Simulation summary

When CrCS (Pmn2₁) is calculated with MACE-MPA-0 (machine-learned potential) (remark: doubtful: it relaxed to a cell whose proportions differ from the given one's by over 8%), the average volume per atom is 12 Å3/atom.
We ran PBEsol on Ga₄As₃N (P4̄3m) and found that its average volume per atom is 19 Å3/atom.
When HfZrGe₂ (Cmmm) (at 5 GPa) is calculated with r2SCAN, the average volume per atom is 18 Å3/atom.
We ran r2SCAN on HfZrCN (P3m1) and found that its average volume per atom is 12 Å3/atom.